First-principles data

| Crystal | Symmetry | System | Method | Remark | Result |
|---|---|---|---|---|---|
| hexagonal WC (tungsten monocarbide) | P6̄m2, No. 187 | Ru randomly substituted for W, 24% of W sites, equivalent to 11.8 per 100 total lattice sites, no thermal vibrations, isotropic average | r2SCAN + Kubo-Greenwood on PBEsol geometries | - | electrical resistivity in the T → 0 limit 177 uOhm cm; ratio of residual resistivity ρ0 to defect content 15 μΩ cm per % of sites |
| Ruddlesden-Popper Sr5Ti4O13 with 4 Pb for Sr in 2 formula units | - | lowest arrangement found, stress-free, space group P-1, the ideal Ruddlesden-Popper cell's axes a ≤ b | DFT (LDA) | the same calculation in PBEsol on the r2SCAN+rVV10 structure missed its lab check | electronic dielectric constant along a 6.87; b-axis optical permittivity 6.50; optical permittivity ε∞ along c 6.74 |
| Ir(111) (clean) | - | band of the skeletal bend at C bonded to three C and Ru (the higher in wavenumber of 2 such; 2 modes per cell) at the reacting site after the step Ru(EtCp)2 → C14H17Ru* + H* (Ru(EtCp)2 dissociates at a C-H bond of an ethyl's CH3), cell covering 1.0 square nanometres | DFT-PBEsol | such values missed their lab check in r2SCAN+rVV10; the product may have lower forms | intensity-weighted mean harmonic frequency 655 cm^-1 |
| amorphous SiO₂ surface with 4.1 OH groups per nm² | - | band of the Si-O stretch of OH bonded to Si (mixed with the antisymmetric Si-O stretch of O bonded to two Si; the lower in wavenumber of 2 such; 2 modes per cell) at the reacting site after the step O-H* + O-SiMe2(NMe2)* → (O)2SiMe2* + HNMe2 (earlier: SiMe2(NMe2)2 binds at O-H and loses NMe2 as HNMe2), cell covering 1.5 square nanometres | DFT-PBEsol | not checked against measurements; one small patch, and a learned potential made the glass; the product may have lower forms | infrared intensity per cell for polarization perpendicular to the surface 70 km/mol |